Q: What does DFT (r2SCAN) give for Ca2Ir3AuGa4 (space group P-4m2)?
A: The quadrupole coupling size (Au) is 336 MHz and the highest NQR line (Au) is 168 MHz.

Q: What does DFT (r2SCAN) give for Nb14FePt (space group P4/mmm)?
A: The field gradient Vzz (Fe) is -0.06 ×10²¹ V/m², the field gradient Vzz (Pt) is 1.85 ×10²¹ V/m² and the field gradient's asymmetry (Pt) is 0.00.

Task: estimate the DFT (r2SCAN) result for K4OsO4 (space group C2/m).
Answer: field gradient Vzz (Os) 31.3 ×10²¹ V/m², field gradient's asymmetry (Os) 0.04, quadrupole coupling size (Os) 650 MHz, highest NQR line (Os) 325 MHz and field gradient's asymmetry (O) 0.15

Q: What does DFT (r2SCAN) give for HfPdPt2 (space group P4/mmm)?
A: The field gradient Vzz (Hf) is -4.40 ×10²¹ V/m², the quadrupole coupling size (Hf) is 358 MHz and the highest NQR line (Hf) is 76.8 MHz.

Task: estimate the DFT (r2SCAN) result for Cd4ZnO5 (space group I4).
Answer: rms displacement along one axis at 298 K (Cd) 0.078 Å, rms displacement along one axis at 298 K (Zn) 0.095 Å and rms displacement along one axis at 298 K (O) 0.095 Å

Task: estimate the DFT (r2SCAN) result for Sm2(CN2)3 (space group C2/m) (at 600 K).
Answer: frequency below which heat is carried (90%) 179 cm-1

Q: What does DFT (r2SCAN) give for SrVTeO6 (space group P312)?
A: The rms displacement along one axis at 298 K (Sr) is 0.092 Å, the rms displacement along one axis at 298 K (V) is 0.077 Å, the rms displacement along one axis at 298 K (Te) is 0.071 Å and the rms displacement along one axis at 298 K (O) is 0.092 Å.

Q: What does hybrid DFT (HSE06) give for the Sr–vacancy complex (SrLa–VO) in rhombohedral perovskite LaAlO3 (remark: a level of Sr_La–v_O may be missing)?
A: The transition level above valence band (+2/+1) is 0.02 eV, the transition level below conduction band (+2/+1) is 5.44 eV, the transition level above valence band (+1/0) is 3.74 eV, the transition level below conduction band (+1/0) is 1.72 eV, the transition level above valence band (0/-1) is 4.17 eV and the transition level below conduction band (0/-1) is 1.30 eV.

Q: What does DFT (r2SCAN) give for a film of Al0.8Ta0.2O1.7 on 4H-SiC (remark: a learned potential made the glass)?
A: The insulator density is 4.182 g/cm³ and the insulator's optical permittivity is 2.951.

Q: What does DFT (r2SCAN) give for CoGa2S4 (space group I-4)?
A: The rms displacement along one axis at 0 K (Co) is 0.046 Å, the rms displacement along one axis at 0 K (Ga) is 0.043 Å and the rms displacement along one axis at 0 K (S) is 0.051 Å.

Task: estimate the SCAN result for CePO4 (space group P21/c) (remark: in its own antiferromagnetic order).
Answer: magnetic moment 0.00 μB/atom

Task: estimate the DFT (r2SCAN) result for Cu2Al2Se3S (space group C2).
Answer: largest n3r 13.8 pm/V and largest n3r over the permittivity along the field 1.57 pm/V

Q: What does DFT (r2SCAN) give for Pt3Au (space group Pm-3m)?
A: The field gradient Vzz (Pt) is 4.05 ×10²¹ V/m², the field gradient's asymmetry (Pt) is 0.00 and the field gradient Vzz (Au) is 0.00 ×10²¹ V/m².

Task: estimate the DFT (r2SCAN) result for Sc5Ga2Si (space group I4/mcm).
Answer: Curie temperature 30 K

Q: What does r2SCAN+U shifted to the HSE06 gap give for Cr2P5O15 (space group P2/c)?
A: The efficiency of an ideal solar cell 0.5 μm thick by direct absorption is 5.0 %.

Task: estimate the r2SCAN with HSE06 band edges result for a native O interstitial (O_i) in schafarzikite-type MgSb2O4 (defect formation energy minimized over growth conditions).
Answer: formation energy with Fermi level at valence band top (charge +2) 0.08 eV

Q: What does DFT (r2SCAN) give for Ca2IrO4 (space group Pbca)?
A: The quadrupole coupling size (Ir) is 371 MHz and the highest NQR line (Ir) is 197 MHz.

Q: What does r2SCAN with spin–orbit coupling give for FeNi6Cu (space group P-6m2)?
A: The orbital moments (spins along c, Fe) is 0.054 μB and the orbital moments (spins along a, Fe) is 0.052 μB.

Q: What does HSE06 with spin–orbit coupling give for Ca3Pb (space group Pm-3m)?
A: The undoped Seebeck coefficient with scattering by density of states (300 K) is -50 μV/K, the undoped Seebeck coefficient with scattering by density of states (600 K) is -77 μV/K and the undoped Seebeck coefficient with scattering by density of states (900 K) is -82 μV/K.

Q: What does r2SCAN with spin–orbit coupling give for conduction electrons in C3H3KO3 (space group P21/c)?
A: The highest power factor over relaxation time (300 K) is 5.1 ×10¹⁰ W/(m K² s), the highest power factor over relaxation time (600 K) is 9.6 ×10¹⁰ W/(m K² s) and the highest power factor over relaxation time (900 K) is 12 ×10¹⁰ W/(m K² s).

Q: What does hybrid DFT (HSE06) give for O-site C (CO) in amorphous GeO (atomic ratio Ge:O = 33.3:66.7) (remark: this method missed its lab check; a learned potential made the glass; only 3 of 6 sites gave a value)?
A: The standard deviation over sites of the vertical level above valence band (charge +1 to 0) is 0.36 eV.

Task: estimate the DFT (r2SCAN) result for amorphous Fe60Co27B13 (remark: a learned potential made the glass).
Answer: Young's modulus 156.108 GPa

Task: estimate the DFT (r2SCAN) result for the 193Ir nuclear gamma resonance (NGR) spectrum of LaMgIr2Ga2 (space group P-3m1).
Answer: quadrupole splitting (Ir) 2.55 mm/s, field gradient Vzz (Ir) 16.5 ×10²¹ V/m² and field gradient's asymmetry (Ir) 0.00

Q: What does r2SCAN+rVV10 give for Na2HgGeS4 (space group I-4)?
A: The field gradient Vzz (Hg) is 10.4 ×10²¹ V/m², the field gradient's asymmetry (Hg) is 0.01, the quadrupole coupling size (Hg) is 97.7 MHz and the highest NQR line (Hg) is 48.8 MHz.

Q: What does r2SCAN with spin–orbit coupling give for electrons in 19H-SiC (space group P3m1)?
A: The Seebeck coefficient at 900 K (doping 1e+18 per cm³) is -614 μV/K, the Seebeck coefficient at 900 K (doping 1e+19 per cm³) is -416 μV/K, the Seebeck coefficient at 900 K (doping 1e+20 per cm³) is -226 μV/K and the Seebeck coefficient at 900 K (doping 1e+21 per cm³) is -84 μV/K.

Q: What does r2SCAN+rVV10 with HSE06 band edges give for S on N's site in C10H8N6Se2Zn (space group Cmce) (site 8f at 0 0.1 0.86, in equilibrium with the phases into which the crystal would decompose)?
A: The formation energy with Fermi level at valence band top (charge +1) is 0.24 eV.

Q: What does hybrid DFT (HSE06) give for interstitial O in tetragonal BaTiO3 (space group P4mm) (remark: further charges may be stable; By its imaginary polar vibration the perfect crystal would distort at 0 K, and these numbers are for the undistorted form)?
A: The transition level above valence band (+1/0) is 0.67 eV, the transition level below conduction band (+1/0) is 2.68 eV, the transition level above valence band (0/-2) is 2.63 eV and the transition level below conduction band (0/-2) is 0.72 eV.

Task: estimate the DFT (r2SCAN) result for the 193Ir Mössbauer spectrum of K2LuIrO6 (space group Fm-3m).
Answer: quadrupole splitting (Ir) -0.35 mm/s, field gradient Vzz (Ir) -2.24 ×10²¹ V/m² and field gradient's asymmetry (Ir) 0.00

Task: estimate the r2SCAN with spin–orbit coupling result for MnSb2S4 (space group C2/m).
Answer: orbital moments (spins along [0.31 0.08 1], Mn) 0.006 μB and orbital moments (spins along [1 −0.07 −0.33], Mn) 0.005 μB

Task: estimate the r2SCAN with spin–orbit coupling result for Ca2CuFeO3S (space group P4/nmm).
Answer: magnetic anisotropy constant -0.25 MJ/m³ and magnetic anisotropy energy -0.17 meV per magnetic atom

Q: What does DFT (r2SCAN) give for Ba4Zn2In (space group R-3m)?
A: The field gradient Vzz (Zn) is 0.26 ×10²¹ V/m², the quadrupole coupling size (Zn) is 0.766 MHz, the highest NQR line (Zn) is 0.230 MHz, the field gradient Vzz (In) is -0.87 ×10²¹ V/m², the quadrupole coupling size (In) is 16.2 MHz and the highest NQR line (In) is 2.70 MHz.

Task: estimate the r2SCAN with HSE06 band edges result for a Zn substitutional (ZnC) in diamond (C).
Answer: transition level above valence band (-1/-2) 3.22 eV and transition level below conduction band (-1/-2) 2.08 eV